Computed values

6-cation-layer unsupported (010) slab of polar Pmn2_1 HfO2, indices for (a, b, c) = (3.4, 5.1, 3.8) Å, 2 H2O(ads) per 26 Å² on each side; r2SCAN+rVV10 (remark: not checked against measurements); relative energy (references: bulk monoclinic P21/c and free H2O, 0 K) 124.9 meV per cation; ΔE_bulk of the parent phase relative to the m-phase (P21/c) 109.9 meV per cation
bare Pt(111), ordered monolayer of the phosphonic acid C4H11O3P (R-PO(OH)2 → RPO3* + H2, R = butyl), 5 molecules per nm², 1 per cell; optB88-vdW on rev-vdW-DF2 geometries (remark: not checked against measurements); monolayer formation energy per molecule from the uncoated substrate and the vapor (negative values favorable) -0.26 eV
dissociation of adsorbed SiH2Cl2 into adsorbed SiHCl2 and H on the Co-covered, Si-terminated CoSi2(111) surface (5.4 Co nm⁻²), supercell area of 1.12 nm²; optB88-vdW//rev-vdW-DF2 (remark: the same calculation in rev-vdW-DF2 missed its lab check on clean surfaces' barriers; it binds differently on the clean surface; the clean surface's value is doubtful; the top lies below the separated reactants or products); change in transition-state energy from the clean surface, with both energies relative to the gas -2.24 eV
4H-SiC (P63mc), As on Si's site next to B on C's site, on the quasi-cubic site of C and the quasi-cubic site of Si, net spin 1 μB at charge +1 and 0 μB at charge 0; HSE06 + one-dimensional multiphonon theory (remark: the carrier changes its orbital on the way; near or past the s-wave limit, so it only shows fast capture; such values missed their lab check badly, and real capture can be far faster); hole capture cross section by direct multiphonon emission at room temperature for the defect in charge state 0 2e-14 cm²; hole capture cross section by direct multiphonon emission at 150 K for the defect in charge state 0 2.9e-14 cm²; hole capture cross section by direct multiphonon emission at 450 K for the defect in charge state 0 1.7e-14 cm²; hole capture coefficient Cp at room temperature by direct multiphonon capture, initial charge state 0 1.9e-07 cm³/s; Ea of the hole-capture cross-section σp(T) around 300 K (initial charge state q = 0) -0.01 eV
hydroxylated hexagonal La2O3(0001) surface with 10.0 OH/nm², reaction O-H* + O-AlCl2* → (O)2AlCl* + HCl (later ligand exchange; following O-H* + AlCl3 → O-AlCl2* + HCl; the grafted Al is bonded to one O and one OH of the surface), 1.20 nm² supercell; ωB97M-V//r2SCAN+rVV10 (remark: r2SCAN+rVV10 missed its lab check on barriers; the products lie above the transition state; the saddle covers only part of the step); overall reaction barrier, maximum energy rise from any state to a subsequent state, including product desorption 2.19 eV
near-interfacial arsenic vacancy in the Al2O3/In0.5Ga0.5As(110) system, 5.0 Å into the In0.5Ga0.5As from interface 1, the upper (110) face of In0.5Ga0.5As against Al2O3, at a site bonded to 2 Ga + 2 In, Fermi level at the VBM of In0.5Ga0.5As, against grey As; r²SCAN (remark: one site in one model; includes a wider rearrangement of the stack; not converged with the cell's size; not checked against measurements); defect formation energy in charge state -2 3.78 eV; defect formation energy in charge state -3 4.44 eV
HfZrO4 (P21), silver interstitial (Ag_i), atomically ordered alloy; r²SCAN (remark: the guest may have taken a host atom's site); Q_Bader(Ag), q = -1 -0.23 e
clean α-Al2O3(0001), surface Al atom (bonded to 5 O; 0.7 Å below the adsorbate-free surface's top heavy atom) beside reacted SiCl2 (split into Si (on O) and 2 × Cl (on Al)), 0.73 nm⁻² coverage; PBEsol ΔSCF on r2SCAN+rVV10 geometries (remark: its lab check passed, but had no case like this; other products may be lower); binding energy offset of the aluminum 2p3/2 photoemission peak from the substrate's own peak 0.09 eV
bixbyite In2O3, defect pair of a substitutional fluorine impurity at the oxygen site and a vacant indium site (FO–VIn), In site, CN = 6 (O), d_avg = 2.19 Å, M = 2 μB (q = +2), 1 μB (q = +1); r2SCAN + one-dimensional multiphonon theory with HSE06 coupling (remark: the same atoms are lower as another defect; one charge would lose its carrier to a band; the host also self-traps holes; the repulsion is overstated; such values missed their lab check badly, and real capture can be far faster); hole capture cross section by direct multiphonon emission at room temperature for the defect in charge state +1 8.9e-24 cm²
MgSiO3 (amorphous), reaction Mg-O + NH3 → Mg-NH2 + H-O of one molecule with one Mg-O bond, at one 1.97 Å bond picked for a low transition state, with the attacked Mg bonded to 4 O, and the leaving O to 1 Si and 2 Mg at angles of 91° and 141° to the bond, with the molecule beside it, before it reacts; r2SCAN+rVV10 (remark: a learned potential made the glass; other bonds change too); Bader charge on Mg at the site of attack 1.68 e; partial charge (Bader) on the leaving O -1.63 e; Bader charge of the nitrogen from the molecule -1.40 e; atoms-in-molecules (AIM) net charge of the transferred hydrogen 0.43 e
amorphous SiO2 with 4.1 OH per nm², band of the scissor of CH2 bonded to two C (mixed with the antisymmetric deformation of CH3 bonded to C; one mode per cell) at the reacting site before the step O-H* + O-Si(nPr)Cl2* → (O)2Si(nPr)Cl* + HCl (earlier: Si(nPr)Cl3 binds at O-H and loses Cl as HCl), 1.5 nm² cell; rev-vdW-DF2 (remark: not checked against measurements; one small patch, and a learned potential made the glass); infrared intensity I⊥ (per cell, field perpendicular to the surface plane) 0.0 km/mol
CH3CHI adsorbed on Mo(110) precovered with 5.3 I per nm², 1.12 nm² cell; optB88-vdW//rev-vdW-DF2 (remark: the same calculation in rev-vdW-DF2 missed its lab check on clean surfaces; the layer rearranges into a higher form than its reference, and a lower one may exist); formation energy relative to CH4(g), HI(g) and H2(g) 1.55 eV
isolated Bi adatom on fully H-terminated diamond(111), one H per top C atom; rev-vdW-DF2 (remark: the same calculation in r2SCAN+rVV10 missed its lab check on metal adatoms); atomic adsorption energy with respect to the isolated atom (negative means binding) -0.213 eV
YCoSi2 (Cmcm); r2SCAN+SOC (remark: not checked against measurements); a-axis Drude plasma energy squared 24.9 eV²; squared Drude plasma frequency (ħω_p)² along b 7.82 eV²; squared Drude plasma frequency (ħω_p)² along c 32.8 eV²
a-Ga-Zn-O (cation ratio Ga:Zn = 1:2), O atom (bonded to 1 Ga and 2 Zn; 3.10 Å from the defect) at an O vacancy holding two H (charge +2; as one H on metal and a hydroxyl; the missing O was bonded to 1 Ga and 3 Zn; nearest metals Zn at 1.7 Å, Zn at 2.0 Å, Zn at 2.9 Å, Ga at 3.0 Å and Zn at 3.1 Å); r²SCAN (remark: not checked against measurements; a learned potential made the glass; includes a lasting rearrangement of the glass; without the cell's charged background, about 0.2 eV higher per unit of positive charge; with the core hole its sign may differ); initial-state oxygen 1s core-electron binding energy minus its mean value in the film without defects -0.36 eV; O 1s binding energy shift in the initial-state approximation, relative to the same atom without the defect -0.07 eV
ZnTe (F-43m) with Cu on 6.25% of the Zn sites (1.1×10²¹ cm⁻³), periodic array of neutral dopants, at the undoped r2SCAN+rVV10 lattice, no spin-orbit coupling; r²SCAN (remark: not checked against measurements); E_VBM − EF 0.200 eV; Fermi level position below the conduction band minimum 1.929 eV
a-Ga2O3, O atom (bonded to 3 Ga; 2.38 Å from the defect) at interstitial H (charge -1; as H on metal; nearest metals Ga at 1.6 Å, Ga at 1.8 Å, Ga at 2.8 Å, Ga at 2.9 Å and Ga at 3.0 Å); LAK on r2SCAN geometries (remark: such values missed their lab check; a learned potential made the glass; usually not the lowest form at this charge); ¹⁷O quadrupole coupling constant (C_Q) 5.01 MHz
a-Ga-Zn-O (cation ratio Ga:Zn = 5:1), Ga atom (bonded to 5 O; to 4 O without the defect; 2.58 Å from the defect) at interstitial H (charge -1; as a hydroxyl; nearest metals Ga at 2.5 Å, Zn at 2.5 Å, Ga at 2.6 Å, Ga at 2.7 Å and Ga at 2.9 Å); LAK on r2SCAN geometries (remark: such values missed their lab check; a learned potential made the glass; metals trap two of the electrons); ⁷¹Ga quadrupole coupling C_Q (eQV_zz/h) 11.7 MHz
a-In-Zn-O (cation ratio In:Zn = 1:1), O atom (bonded to 1 In and 3 Zn; 2.78 Å from the defect) at an O vacancy with one H 4.6 Å away (charge -1; as H on metal; the missing O was bonded to 3 In and 1 Zn; the metals nearest to the vacant site are In at 1.7 Å, In at 2.3 Å, In at 2.5 Å, In at 2.5 Å and Zn at 3.5 Å); r²SCAN (remark: not checked against measurements; a learned potential made the glass; it may ionize in a larger cell; metals trap two of the electrons, and in HSE06 such forms are almost never as stable as charge +1; without the cell's charged background, about 0.2 eV higher per unit of positive charge; with the core hole its sign may differ); initial-state oxygen 1s core-electron binding energy minus its mean value in the film without defects -0.51 eV; O 1s binding energy shift in the initial-state approximation, relative to the same atom without the defect -0.30 eV
MFM capacitor at V = 0 (film: Pca21 Hf0.5Zr0.5O2 (111), both electrodes: Ru (0001)), 6 cation planes thick, ordered alloy, hcp Ru strained to fit the film, abrupt single-domain model, polarization counted from cubic fluorite, with Mo in place of all the outermost cations and 1 O added for each outermost cation at its top interface, at the bottom electrode; r2SCAN+rVV10 (remark: this method missed its lab check; rough, as the potential in the film isn't linear; includes any change in the interface's bonding); n-type Schottky barrier for P away from the electrode relative to P toward it -0.11 eV; λ_eff of the electrode/film interface -0.014 Å
α-Si3N4, substitutional gadolinium impurity at the silicon site (GdSi), Wyckoff position 6c, coordinated by 4 N at an average distance of 1.74 Å; HSE06 (remark: a charge may not be stable; an unsure finite-size correction; the carriers may be the host's own; the host's gap may be too narrow; not checked against measurements; 4f levels left out); trap level Et − Ev (3-/5-) 6.08 eV; trap depth Ec − Et (3-/5-) 0.05 eV
Ta5N6 (P63/mcm), Zn on Ta's site, the lowest of the inequivalent sites; r²SCAN (remark: not checked against measurements; the ideal crystal is unstable in this method); dissolution energy of Zn with elemental bulk Zn and Ta as reference states 1.13 eV
silicon (001) (clean, 2x1 reconstruction), band of the antisymmetric C-H stretch of CH3 bonded to Ge (2 modes per cell) at the reacting site after the step GeH3CH3(g) → GeH2CH3* + H* (at the two atoms of one dimer (bare Si and bare Si)), 2.4 nm² surface cell; PBEsol (remark: the product may have lower forms); intensity-weighted mean harmonic frequency 3057 cm⁻¹
reaction CCC* → C2* + C* on Al-terminated D023-ZrAl3(110); r2SCAN+rVV10//rev-vdW-DF2 (remark: not checked against measurements); reaction energy relative to isolated adsorbed species, without coadsorbate interactions 1.54 eV
wurtzite ZnS with Cd on 8.33% of the cation sites, stress-free, one quasi-random Zn44Cd4S48 cell, single domain; HSE06 (remark: not checked against measurements); elastic stiffness C11 118 GPa; elastic stiffness C12 55 GPa; elastic stiffness C13 43 GPa; elastic stiffness C33 137 GPa; elastic stiffness C44 28 GPa
interstitial H near the interface of Si3N4 on Si(111), 0.3 Å into the Si from interface 1, bonded to 1 N at charge +1, bonded to 1 Si at charge -1; HSE06 (remark: one site in one model; one charge is only metastable; its depth differs with its charge; this method missed its lab check); trap energy ET − EV for the +1/0 transition, referenced to the Si valence band 1.65 eV; trap depth below the Si conduction band, +1/0 transition -0.52 eV; Fermi level above the amorphous Si3N4 VBM at which charge states +1 and 0 have equal formation energy 3.14 eV; CTL (+1/0) depth below the a-Si3N4 CBM 1.30 eV; trap energy ET − EV for the +1/-1 transition, referenced to the Si valence band 1.49 eV; trap depth below the Si conduction band, +1/-1 transition -0.36 eV
Zn substituting for Al at the coincidence interface of Al-terminated θ-CuAl2(001) with TiN(001), 1 solute per 0.72 nm², 1:4 surface unit cell match, twist angle 0°, TiN strain 0.3% and 0.3%; PBEsol (remark: the same calculation in r2SCAN missed its lab check; an idealized interface, with no sites tried inside the TiN); effect of solute on work of separation, per solute atom, Rice-Wang (positive = cohesion-enhancing, negative = embrittling), CuAl2-side fracture surface carrying the solute -0.26 eV
Mg3CdTe4 (P-43m), substitutional phosphorus impurity at the magnesium site (PMg), atomically ordered alloy; r2SCAN+rVV10 with HSE06 band edges (remark: a charge may not be stable); highest stable defect charge state 2 e; lower end of the stable charge-state range -2 e
O3≡Si• + CH3 near the polar-face SiO2/4H-SiC interface, 4.6 Å from interface 1 on the amorphous SiO2 side, Si-face (0001) 4H-SiC/SiO2 interface; HISS (remark: one site in one model; the site was built around H, so may be tight; a lower structure may be missing; not checked against measurements); Eb (positive if bound) relative to an isolated CH3 radical at fixed charge 0 3.96 eV; binding energy (positive if bound) relative to a free CH3 radical (Fermi level at the VBM of 4H-SiC) 1.55 eV; binding energy (positive if bound) relative to a free CH3 radical (Fermi level at mid-gap of 4H-SiC) 3.39 eV; binding energy (positive if bound) relative to a free CH3 radical (Fermi level at the CBM of 4H-SiC) 3.91 eV
H-transfer step from adsorbed CH3NC(CH3)O to the Cu(111) surface, CH3NC(CH3)O* → CH3C(O)NCH2* + H*; RPBE//rev-vdW-DF2 (remark: not checked against measurements); reaction energy relative to isolated adsorbed species, without coadsorbate interactions 1.02 eV
monolayer WSe2 on a polar monolayer of CuBiP2Se6, 2×2 on 1×1 cells, the polar layer strained to fit, the polar layer's dipole towards WSe2, which lies on its side with the Cu; rev-vdW-DF2 (remark: not checked against measurements); WSe2 VBM with respect to the vacuum level below the polar layer -5.665 eV; conduction-band offset (CBO) of WSe2 with respect to the polar layer 0.583 eV; WSe2 CBM referenced to the vacuum level on the polar-layer side -4.124 eV
Al(CH3)3* → Al(CH3)2* + CH3* on F-precovered, Al-terminated Al3Ti(110) (15.0 F/nm²), supercell area of 1.4 nm²; optB88-vdW//rev-vdW-DF2 (remark: the same calculation in rev-vdW-DF2 missed its lab check on clean surfaces' barriers; the surface itself rearranges; the layer rearranges into a lower form than its reference; the layer has a lower arrangement that the search missed; the saddle has no imaginary mode on a rigid slab; may include a further rebuilding of the surface; the saddle is mainly another motion than the bond's breaking); reverse activation barrier from the separately adsorbed products 2.25 eV